Calculations on CHNH₂* → CNH₂* + H* on Ru(10-11) with harmonic transition-state theory on rev-vdW-DF2 (remark: this method missed its lab check on barriers) yield a log10 of the forward rate constant in s⁻¹ (200 °C) of 10.3, a log10 of the forward rate constant in s⁻¹ (300 °C) of 10.9, a log10 of the forward rate constant in s⁻¹ (400 °C) of 11.3 and a log10 of the backward rate constant in s⁻¹ (300 °C, per site at unit coverages) of 3.7. Calculations on the step from cyclo[C(CHCH₃)CHCH(O)CHCHCH]* and O* (initial state) to cyclo[C(CHCH₂)CHCH(O)CHCHCH]* and OH* (final state) on the Mo(111) facet with harmonic transition-state theory on r2SCAN+rVV10//rev-vdW-DF2 (remark: the same calculation in rev-vdW-DF2 missed its lab check on barriers) yield a log10 of the forward rate constant in s⁻¹ (200 °C, per site at unit coverages) of 4.5, a log10 of the forward rate constant in s⁻¹ (300 °C, per site at unit coverages) of 5.9, a log10 of the forward rate constant in s⁻¹ (400 °C, per site at unit coverages) of 7.0 and a log10 of the backward rate constant in s⁻¹ (300 °C, per site at unit coverages) of 6.5. With harmonic transition-state theory on optB88-vdW//rev-vdW-DF2, we obtain for CH₃NH* → CH₃N* + H* on Rh(111) (remark: the same calculation in rev-vdW-DF2 missed its lab check on barriers) a log10 of the forward rate constant in s⁻¹ (200 °C) of 5.4, a log10 of the forward rate constant in s⁻¹ (300 °C) of 6.8, a log10 of the forward rate constant in s⁻¹ (400 °C) of 7.8 and a log10 of the backward rate constant in s⁻¹ (300 °C, per site at unit coverages) of 1.8.